Simulation summary

With HSE06, we obtain for Ba₂Cs₃NpO₆ [C2/m, No. 12] a calculated smallest direct band-gap energy Eg,dir of 2.73 eV. Calculations on CsRbSrI4 [I4mm] with HSE06 yield a calculated smallest direct band-gap energy Eg,dir of 4.71 eV, a calculated band gap in the presence of spin-orbit coupling of 4.39 eV and a calculated direct gap Eg,dir with spin-orbit coupling included of 4.39 eV. With r2SCAN+U, we obtain for CrCsCuF₆ [Imma, No. 74] a calculated smallest direct band-gap energy Eg,dir of 2.17 eV. Calculations on ClFrO₄ [P4₂/nmc, No. 137] with r2SCAN yield a calculated smallest direct band-gap energy Eg,dir of 6.19 eV, a calculated band gap in the presence of spin-orbit coupling of 6.19 eV and a calculated direct gap Eg,dir with spin-orbit coupling included of 6.20 eV. Calculations on AsGa [P4₂/mnm, No. 136] with HSE06 yield a calculated smallest direct band-gap energy Eg,dir of 1.49 eV and a calculated band gap in the presence of spin-orbit coupling of 1.26 eV. Experiment gives AsGa (phase not stated) a band gap of 1.43 eV (E0 gap). Experiment gives AsGa (zincblende, F-43m) a band gap of 1.4 eV. With HSE06, we obtain for AsFeO₆Ti [P3̄1c, No. 163] a calculated smallest direct band-gap energy Eg,dir of 3.26 eV. Calculations on As₂CuMg₂O₈ [P1̄, No. 2] with HSE06 yield a calculated smallest direct band-gap energy Eg,dir of 4.29 eV. Calculations on K₂Zr(C₂O₄)₃·2H₂O [C2/c, No. 15] with HSE06 yield a calculated smallest direct band-gap energy Eg,dir of 4.44 eV and a calculated band gap in the presence of spin-orbit coupling of 4.43 eV.